r2SCAN predicts that Y2ScZnN in P4/mmm, no. 123 has a resistivity–mean free path product along the worst axis of 28.2 ×10⁻¹⁶ Ω m². r2SCAN predicts that Sr8RhAgAu2 in P2/m, no. 10 has a resistivity–mean free path product along the worst axis of 48.4 ×10⁻¹⁶ Ω m². r2SCAN predicts that Mg6PdSb2 in P-62m, no. 189 has a resistivity–mean free path product along the worst axis of 20.3 ×10⁻¹⁶ Ω m². r2SCAN predicts that ScZnIn2 in Ama2, no. 40 has a resistivity–mean free path product along the worst axis of 20.9 ×10⁻¹⁶ Ω m². r2SCAN gives AcNiSi3 in I4mm, no. 107 a resistivity–mean free path product along the worst axis of 57.9 ×10⁻¹⁶ Ω m². r2SCAN predicts that Sc4FePd3 in P4/mmm, no. 123 has a resistivity–mean free path product along the worst axis of 17.0 ×10⁻¹⁶ Ω m² and a transport spin polarisation of 36 %. r2SCAN gives MgIn2Ga6 in P6/mmm a resistivity–mean free path product along the worst axis of 12.8 ×10⁻¹⁶ Ω m². r2SCAN predicts that CrFeAl in I4mm, no. 107 has a resistivity–mean free path product along the worst axis of 22.5 ×10⁻¹⁶ Ω m². r2SCAN predicts that ScRu3Ga4 in Pmma has a resistivity–mean free path product along the worst axis of 19.4 ×10⁻¹⁶ Ω m². r2SCAN gives IrPtZnGa in Pmmm, no. 47 a resistivity–mean free path product along the worst axis of 22.5 ×10⁻¹⁶ Ω m². r2SCAN predicts that Y4PdS3 in Cmmm has a resistivity–mean free path product along the worst axis of 27.4 ×10⁻¹⁶ Ω m². r2SCAN predicts that Zr4Co2In4Sn in P2/m has a resistivity–mean free path product along the worst axis of 72.8 ×10⁻¹⁶ Ω m². r2SCAN predicts that V2RuN in R3m, no. 160 has a resistivity–mean free path product along the worst axis of 13.7 ×10⁻¹⁶ Ω m². r2SCAN predicts that Ca2MnPt3Si4 in P-4m2, no. 115 has a resistivity–mean free path product along the worst axis of 41.1 ×10⁻¹⁶ Ω m². r2SCAN+rVV10 predicts that La6As2TeSe3 in C2/m has a resistivity–mean free path product along the worst axis of 27.5 ×10⁻¹⁶ Ω m². r2SCAN predicts that CrMn2AsN in I-42m, no. 121 has a resistivity–mean free path product along the worst axis of 89.5 ×10⁻¹⁶ Ω m². r2SCAN predicts that Ti5MoMn6 in Immm, no. 71 has a resistivity–mean free path product along the worst axis of 11.4 ×10⁻¹⁶ Ω m² and a transport spin polarisation of -28 %. r2SCAN predicts that Pd4AgB in Immm, no. 71 has a resistivity–mean free path product along the worst axis of 17.5 ×10⁻¹⁶ Ω m². r2SCAN gives La2Pt2Al in C2/c, no. 15 a resistivity–mean free path product along the worst axis of 26.9 ×10⁻¹⁶ Ω m². r2SCAN gives Sc3Pd2 in P4/mbm, no. 127 a resistivity–mean free path product along the worst axis of 29.5 ×10⁻¹⁶ Ω m². r2SCAN gives MoCoZn in I4mm, no. 107 a resistivity–mean free path product along the worst axis of 46.9 ×10⁻¹⁶ Ω m². r2SCAN predicts that ZrV5P3 in P2_1/m, no. 11 has a resistivity–mean free path product along the worst axis of 60.4 ×10⁻¹⁶ Ω m². r2SCAN predicts that Ta5V5Si6 in Amm2, no. 38 has a resistivity–mean free path product along the worst axis of 45.6 ×10⁻¹⁶ Ω m² and a transport spin polarisation of -22 %. r2SCAN gives Li5Au2Tl in I4/mmm, no. 139 a resistivity–mean free path product along the worst axis of 13.8 ×10⁻¹⁶ Ω m².